First-principles data

Task: estimate the DFT-PBEsol result for neutral V_Ti (site 1 of 2) in NbTi2HfN4 (space group P4mm, tetragonal) (32 atoms per supercell, pure elements as reference) (remark: doubtful).
Answer: defect formation energy 3.12 eV

Task: estimate the DFT-r2SCAN result for neutral V_Y (site 2 of 2) in Y2SiMoO8 (space group C2, monoclinic) (24 atoms per supercell, pure elements as reference).
Answer: defect formation energy 14.80 eV

Q: What does DFT-r2SCAN give for neutral V_S (site 7 of 7) in Bi2Pb3S6 (space group P-1, triclinic) (44 atoms per supercell, pure elements as reference)?
A: The defect formation energy is 2.03 eV.

Q: What does WC give for neutral Ga_Cr in Ga3Cr (space group P42/mnm, tetragonal) (32-atom host supercell, Ga-rich regime) (remark: doubtful: it includes the strain energy of another functional's geometry)?
A: The defect formation energy is 1.40 eV.

Q: What does SOGGA give for neutral V_O (site 3 of 4) in ZnGd2O4 (space group C2/m, monoclinic) (28 atoms per supercell, pure elements as reference) (remark: doubtful: it includes the strain energy of another functional's geometry)?
A: The defect formation energy is 4.36 eV.

Q: What does DFT-r2SCAN give for neutral Fe_Pt (site 3 of 5) in Pt14FeTa (space group P4/mmm, tetragonal) (32 atoms per supercell, pure elements as reference)?
A: The defect formation energy is -0.47 eV.

Task: estimate the PET-MAD-S 1.6 (machine-learned potential) result for neutral Mg_Pd (site 3 of 4) in InPd9Mg2 (space group P4/mmm, tetragonal) (24 atoms per supercell, pure elements as reference).
Answer: defect formation energy -0.86 eV

Q: What does SevenNet-0 (machine-learned potential) give for a neutral N interstitial in TaPt4 (space group C2/m) (30-atom cell, Pt-rich)?
A: The defect formation energy is 1.68 eV.

Task: estimate the DFT-r2SCAN result for neutral As_Ga (site 1 of 4) in Ga4In3AsSb6 (space group P1, triclinic) (28 atoms per supercell, pure elements as reference).
Answer: defect formation energy 1.54 eV

Task: estimate the r2SCAN+D3(BJ) result for neutral C_i in RuTiO3 (space group R-3, rhombohedral) (40 atoms per supercell, pure elements as reference) (remark: doubtful: the cell isn't fully relaxed).
Answer: defect formation energy 4.01 eV

Task: estimate the DFT (LDA) result for neutral Na_Mg in Mg2NaKP2 (space group P4mm, tetragonal) (24 atoms per supercell, pure elements as reference) (remark: doubtful: it includes the strain energy of another functional's geometry).
Answer: defect formation energy 1.73 eV

Task: estimate the DFT (LDA) result for neutral V_Ge (4-fold site) in AlZn4Sr2Ge3 (space group P-4m2, tetragonal) (30 atoms per supercell, pure elements as reference) (remark: doubtful: it includes the strain energy of another functional's geometry).
Answer: defect formation energy 1.48 eV